Simulation summary

According to HSE06, SrAsH in R3m has a formation energy of -0.81 eV atom⁻¹.

According to r²SCAN, ZrSnSSe3 in Cm (remark: doubtful: it includes the strain energy of another functional's geometry) has a formation energy of -0.97 eV atom⁻¹.

At the LDA level, Ta8MnFeP2 in P422 (superlattice with 1/1 periodicity) (remark: doubtful: it includes the strain energy of another functional's geometry) shows a formation energy of -0.42 eV atom⁻¹.

At the r²SCAN level, La2FeRuAl6 in P4/mmm (superlattice with 1/1 periodicity) shows a formation energy of -0.45 eV atom⁻¹.

According to BEEF-vdW, Sc6AsPS4 in Pmmm (superlattice with 1/1 periodicity) (remark: doubtful: it includes the strain energy of another functional's geometry) has a formation energy of -1.77 eV atom⁻¹.

According to PBEsol+D3(BJ), CsSbTe2 in R3m (remark: doubtful: it includes the strain energy of another functional's geometry) has a formation energy of -0.56 eV atom⁻¹.

According to SevenNet-0 (machine-learned potential), Cr3Cu in Pm-3n has a formation energy of 0.12 eV atom⁻¹.

According to LDA, AuAlZn in P4/mmm (superlattice with 2/2 periodicity) (remark: doubtful: it includes the strain energy of another functional's geometry) has a formation energy of -0.18 eV atom⁻¹.

According to PBEsol, HfScGa4 in Pmmm (1 + 1 superlattice) has a formation energy of -0.50 eV atom⁻¹.

According to RPA@r2SCAN, β1-trinickel silicide has a formation energy of -0.38 eV atom⁻¹. When it is measured, the formation enthalpy is -149 kJ/mol, or -0.386 eV/atom (298 K).

At the TM level, WFe3 in Cmcm (remark: doubtful: it includes the strain energy of another functional's geometry) shows a formation energy of 0.08 eV atom⁻¹.

According to HSE06, Pb2SeS in P-3m1 (3 + 3 superlattice) has a formation energy of -0.58 eV atom⁻¹.

At the MACE-MPA-0 (machine-learned potential) level, U2CuAuSn2 in P-6m2 (superlattice with 1/1 periodicity) shows a formation energy of -0.11 eV atom⁻¹.

At the PBEsol level, KNaCd2Sb2 in P-3m1 shows a formation energy of -0.33 eV atom⁻¹.

At the MS2 level, V4C2SnGe in P-6m2 (superlattice with 1/1 periodicity) (remark: doubtful: it includes the strain energy of another functional's geometry) shows a formation energy of -0.44 eV atom⁻¹.

At the optB88-vdW level, MgIr2Sn2 in Pmmn (remark: doubtful: it includes the strain energy of another functional's geometry) shows a formation energy of -0.27 eV atom⁻¹.

According to optB86b-vdW, CaNiPdGeSi in Pma2 (superlattice with 2/2 periodicity) (remark: doubtful: it includes the strain energy of another functional's geometry) has a formation energy of -0.67 eV atom⁻¹.

At the PBEsol level, Hf4Fe3Ir in P4/mmm shows a formation energy of -0.51 eV atom⁻¹.

At the PET-OMat-S (machine-learned potential) level, Nb2AlGa in P2/c (superlattice with 2/2 periodicity) shows a formation energy of -0.27 eV atom⁻¹.

At the MACE-MPA-0 (machine-learned potential) level, PtAuAg2 in R-3m (2 + 2 superlattice) shows a formation energy of -0.03 eV atom⁻¹.

At the r²SCAN level, BaSrGa6Al2 in Pmn21 (superlattice with 2/2 periodicity) shows a formation energy of -0.44 eV atom⁻¹.

At the SOGGA level, Pb2CdSnSe2S2 in Pm (superlattice with 1/1 periodicity) shows a formation energy of -0.48 eV atom⁻¹.

According to optB86b-vdW, hexagonal FeGe in P6/mmm (remark: doubtful: it includes the strain energy of another functional's geometry) has a formation energy of -0.15 eV atom⁻¹.

At the PBEsol level, Nb4Cr2IrRh in P4/mmm (superlattice with 1/1 periodicity) shows a formation energy of -0.20 eV atom⁻¹.